First-principles data

We ran DD-PBE0 on HSE06 geometries on a hydrogen interstitial adjacent to oxygen incorporated on the nitrogen sublattice in h-boron nitride (at the measured lattice, charge +1, spin 1/2, about Cs symmetry, nucleus: N with 3 B at 1.44 to 1.46 Å, 2.16 Å from the atom with the most spin, mean of 2 alike) and found that its isotropic part of the nitrogen-14 hyperfine tensor is 12.5 MHz, its axial part b of the ¹⁴N hyperfine interaction (A∥ = a$_{iso}$ + 2b) is 7.75 MHz, its ¹⁴N nuclear quadrupole coupling constant is 0.74 MHz and its Voronoi atomic spin population ρ is 0.138 electrons.
When the gas-phase abstraction RhCl(CO)2 + GeH3 → Rh(CO)2 + GeH3Cl is calculated with CCSD(T)//ωB97X-D3(BJ) (remark: the same calculation in ωB97M-V missed its lab check on activation energies; the saddle lies below the separated products; its basis overbinds saddles with such heavy atoms, so the barrier is probably too low), the 298 K activation enthalpy for the doublet channel measured from the separated-reactant asymptote is -83.8 kJ/mol.
When an O vacancy in amorphous In2O3 (in cells of 150 atoms) (mean of the values at the individual sites) is calculated with DD-PBE0 (remark: a learned potential made the glass; leaves out levels buried in the valence band, so may be too shallow; some of its traps are shallow in r2SCAN, and may ionise in a larger cell), the occupied defect-state KS energy minus CBM energy, charge 0 is -1.17 eV.
When Al on Y's site next to Hf on Y's site in cubic Y2O3 (space group Ia-3) (charge +1, C1 symmetry) is calculated with RPBE at r2SCAN's lattice (remark: the structure may be metastable in r2SCAN), the average Al–O bond length over 3 bonds to the defect Al is 1.844 Å.
We ran r2SCAN+rVV10 on 2 Sc_Mg + 2 Li_Mg in 16-formula-unit rock-salt MgO (most stable configuration found, fully relaxed, C2/m symmetry, pseudocubic a ≤ b ≤ c) (remark: not checked against measurements) and found that its a-axis lattice constant is 4.191 Å, its b-axis length is 4.225 Å, its unit-cell dimension c is 4.225 Å, its volume per formula unit is 18.70 Å3 and its maximum deviation of the cell angles from 90° is 0.1 °.
When a single Au adatom at a close-packed step of fcc Co(100) is calculated with transition-state theory on RPBE (remark: the same calculation in r2SCAN+rVV10 missed its lab check on barriers; only a scale, as the barrier is under 3 kT), the single-path hop rate of a step-attached adatom along the step foot at 400 °C is 1e+11 s⁻¹.
When fluorine incorporated in place of oxygen in an amorphous Ga-Zn-O network (Ga-to-Zn ratio of 1 to 2) (O site originally coordinated by two Ga at 1.83 and 1.85 Å and one Zn at 1.99 Å) is calculated with HSE06 (relaxed in HSE06) (remark: a learned potential made the glass; not checked against measurements; one site in one model; includes a lasting rearrangement of the glass), the Fermi level, counted upwards from the conduction band minimum, at which the ion takes two electrons and parts into a neutral O vacancy and a distant ion (charge +1) is 0.33 eV.
We ran RPBE//rev-vdW-DF2 on the decomposition of surface-bound SiH$_3$Cl to surface-bound SiH$_2$Cl and H on Si-terminated PtSi(011) (b < a < c) bearing an Si precoverage of 15.8 per nm² (surface cell area 1.58 nm²) (remark: the surface itself rearranges; the layer rearranges into a lower form than its reference; an adsorbed state may be short-lived; the search may have missed a lower arrangement of the layer) and found that its E$_a$,rev (from separately adsorbed products) is 1.61 eV.